(2-1-11) BiB2O4F surface (P3_2), O-terminated, with O and O beneath, from the bulk band edges by hybrid DFT (HSE06) → conduction band minimum below the vacuum level 2.15 eV